| Formula | Symmetry | System | Functional | E_vac − E_VBM [eV] |
|---|---|---|---|---|
| MgMnO2 | R-3m | (10-14) surface | r2SCAN+U | 3.94 |
| MgMnMo2O8 | C2/m | (10-1) surface | r2SCAN+U | 7.19 |